{"compound": "monoclinic β-Ga2O3 (C2/m) with 1.67% of the Ga atoms replaced by Bi (6.3×10²⁰ cm⁻³)", "system": "periodic array of neutral dopants, site beside 6 O, at the undoped r2SCAN lattice, no spin-orbit coupling", "method": "r2SCAN", "remark": "not checked against measurements", "dopant-induced VB edge shift (host-core reference) [eV]": -0.005, "fraction of spectral weight preserved at the valence band edge [%]": 97, "Bi contribution to the valence band maximum [%]": 0.1, "doping-induced conduction band edge shift (aligned at the host cores) [eV]": 0.177, "spectral weight PKm(k) of the conduction band edge state [%]": 85, "Bi contribution to the conduction band minimum [%]": 2.5}
{"compound": "a-InGaZnO (In:Ga:Zn = 1:3:6)", "system": "O atom (neighbours Ga at 1.83 Å (which has 4 O), Ga at 1.83 Å (4 O), Zn at 1.95 Å (4 O)), defect-free, quenched sample 5, 1 eV broadening, energy scale calibrated to ZnO's measured peak", "method": "r²SCAN with a full core hole", "remark": "such values missed their lab check; a learned potential made the glass", "oxygen K-edge XAS onset (0.25 Mb cross-section threshold) [eV]": 532.70, "centroid energy of the O K-edge absorption spectrum between 528 and 548 eV [eV]": 538.92, "X-ray absorption peak energy Ep (O K edge, 1st of 2 peaks) [eV]": 537.1, "O K-edge absorption peak energy (2nd of 2 peaks) [eV]": 545.0}
{"compound": "HfO2(-111) (monoclinic, hydroxylated, terminal OH 2.3/nm², bridging OH 2.3/nm²)", "system": "band of the umbrella of CH3 bonded to C (one mode per cell) at the reacting site after the step O-H* + Si(nPr)Cl3 → O-Si(nPr)Cl2* + HCl, 1.3 nm² cell", "method": "PBEsol", "remark": "such values missed their lab check in r2SCAN+rVV10; the product may have lower forms", "harmonic normal-mode frequency [cm^-1]": 1333}
{"compound": "the gas-phase oxidative addition Pt(acac)2 + CH4 → PtH(acac)2(CH3)", "system": "acac: acetylacetonate", "method": "transition-state theory with Eckart tunneling on ωB97M-V//ωB97X-D3(BJ)", "remark": "this method missed its lab check on rates; may be far slower at low pressure", "log10 k_HPL at 100 °C (k in cm³/molecule/s)": -34.1, "log10 k_HPL at 200 °C (k in cm³/molecule/s)": -29.4, "log10 k_HPL at 300 °C (k in cm³/molecule/s)": -26.3, "log10 k_HPL at 400 °C (k in cm³/molecule/s)": -24.1}
{"compound": "TiAl3", "space_group": "I4/mmm", "system": "Mo migration by the vacancy mechanism, starting from Mo on Al's site and a vacancy of Al, whose lowest pair has Mo moved to Ti's site", "method": "optB86b-vdW on r²SCAN geometries", "remark": "not checked against measurements; a lower, disordered structure isn't counted; an upper bound; activation energies built on it missed their lab check", "migration energy in the (001) plane [eV]": 1.60, "upper bound on the migration barrier for three-dimensional diffusion [eV]": 2.00, "highest saddle-point energy for solute jumps, relative to the most stable solute–vacancy pair [eV]": 1.26}
{"compound": "(01-12) surface of α-AlF3 at its hexacoordinate site", "system": "reaction Al* + F* + CH3SH(g) → Al(SCH3)* + HF(g) at a top Al atom (originally bonded to 6 F), 1.92 nm² cell", "method": "RPBE//r²SCAN+rVV10", "remark": "not checked against measurements", "energy of reaction for ligand uptake [eV]": 1.10}
{"compound": "Ga-Zn-O in the amorphous phase (Ga:Zn at. ratio 1:1)", "system": "O atom (neighbours Ga at 1.87 Å (which has 4 O), Ga at 1.90 Å (3 O), Zn at 2.05 Å (4 O); 2.06 Å from the defect) at an O vacancy (charge 0; the missing O was bonded to 2 Ga and 1 Zn; nearest metals Ga at 1.4 Å, Zn at 1.9 Å, Ga at 2.0 Å, Ga at 3.3 Å and Ga at 3.4 Å), 1 eV broadening, energy scale calibrated to ZnO's measured peak", "method": "r²SCAN with half a core hole", "remark": "not checked against measurements; a learned potential made the glass", "cross section at the 1st of 2 maxima in the O K-edge NEXAFS spectrum [Mb]": 1.23, "maximum cross-section σ_max of O K-edge absorption peak 2 of 2 [Mb]": 0.47}
{"compound": "amorphous In-Zn oxide (In:Zn = 1:2)", "system": "In atom (bonded to 6 O; 3.31 Å from the defect) at interstitial H (charge -1; as a hydroxyl; nearest metals Zn at 2.2 Å, In at 2.5 Å, Zn at 2.5 Å, Zn at 2.6 Å and Zn at 2.7 Å)", "method": "r2SCAN", "remark": "such values missed their lab check, which had only other elements; a learned potential made the glass; it may ionize in a larger cell; metals trap two of the electrons, and in HSE06 such forms are almost never as stable as charge +1; includes a lasting rearrangement of the glass", "¹¹⁵In nuclear quadrupole coupling constant (C_Q) [MHz]": -98, "quadrupole asymmetry parameter η": 0.77}
{"compound": "cyclo-CCH2CH2CHCHCH2CH2CH adsorption structure on Rh(100)", "method": "optB88-vdW//rev-vdW-DF2", "remark": "the same calculation in rev-vdW-DF2 missed its lab check", "formation energy with CH4(g) and H2(g) as reference states [eV]": 6.09}
{"compound": "MgO", "space_group": "Fm-3m", "system": "Pd on Mg's site, charge +2, no free-carrier scattering, 1e20 defects/cm³", "method": "HSE06 (partly with r²SCAN force constants) + T-matrix and Boltzmann transport", "remark": "the same calculation in r2SCAN missed its lab check on dopants that give free carriers; the defect's scattering is probably a little low", "⟨τph-def⁻¹⟩ at 2 THz (IFC perturbation only) [ns⁻¹]": 0.032, "⟨τph-def⁻¹⟩ at 3 THz (IFC perturbation only) [ns⁻¹]": 0.22, "⟨τph-def⁻¹⟩ at 4 THz (IFC perturbation only) [ns⁻¹]": 0.79, "⟨τph-def⁻¹⟩ at 6 THz (IFC perturbation only) [ns⁻¹]": 12, "⟨τph-def⁻¹⟩ at 8 THz (IFC perturbation only) [ns⁻¹]": 70, "⟨τph-def⁻¹⟩ at 12 THz (IFC perturbation only) [ns⁻¹]": 160}
{"compound": "clean (0001)-oriented α-Al2O3 surface", "system": "surface Al atom (bonded to 3 O, and to C of the adsorbate; 0.3 Å above the adsorbate-free surface's top heavy atom) beside intact adsorbed CF2, coverage 0.73 per nm²", "method": "r²SCAN+rVV10", "remark": "at best metastable, as a reacted form is lower", "distance from Al to its nearest bonded O neighbour [Å]": 1.70, "largest bond length d(Al–O) [Å]": 1.76, "Al–C bond length to the adsorbate [Å]": 2.02}
{"compound": "individual P atom on a defect-free, free-standing trigonal prismatic (1H) WS2 monolayer", "system": "where it lands", "method": "RPBE-D3(0) on r²SCAN+rVV10 geometries", "net magnetic moment [μ_B]": 1}